Calculated properties

Compound, Space group, Method, ΔH_f [eV/atom], measured
AgGa2Te4, R-3m, r²SCAN+rVV10, -0.24, -
In15 P16 V1, #217, r²SCAN+rVV10, -0.34, -
Hf1 N1 Sc3, #166, r²SCAN, -0.86, -
Cu2 Se3 Si1, #9, r²SCAN+rVV10, -0.34, -
Al1 As1 O4, #65, r²SCAN+rVV10, -2.24, Al1 As1 O4 (P3121): formation enthalpy -1431.1 kJ/mol (298.15 K)
Bi11 Nd1 O1 Sb1 Se7, #8, r²SCAN, -0.53, -
Ir3 La6 O1, #36, r²SCAN, -1.19, -
K1 Nb1 Te2, #194, r²SCAN+rVV10, -0.78, -
Ba2 O6, #12, r²SCAN, -1.48, -
Cu2 Ni3 Y1, #191, r²SCAN, -0.25, -
famatinite (Cu3SbS4), -, r²SCAN+rVV10, -0.32, "formation enthalpy -200 kJ/mol (298 K, EMF)"
Na3SrNb4O12, R-3c, r²SCAN, -2.85, -
Ag24 Be1 O32 Si7, #146, r²SCAN, -1.14, -
H1 In1 O5 Se1, #14, HSE06+D3, -1.06, -
F8 Hf1 Sn2, #12, r²SCAN+rVV10, -3.16, -
Al4 Hg3 Li6 S14 Si1, #143, r²SCAN, -1.13, -